harmonic transition-state theory on r2SCAN+rVV10//rev-vdW-DF2 run on reaction Rh(acac)(CO)2* → Rh(CO)2* + acac* on Rh(211) precovered with 1.7 acac per nm², 1.78 nm² cell, acac: acetylacetonate (remark: the same calculation in rev-vdW-DF2 missed its lab check on clean surfaces' barriers; the slab's lower magnetic state isn't used; may be too fast, as any rise to the separated fragments isn't counted) finished: log10 of the forward rate constant in s⁻¹ (200 °C) = 8.5, log10 of the forward rate constant in s⁻¹ (300 °C) = 9.1, log10 of the forward rate constant in s⁻¹ (400 °C) = 9.5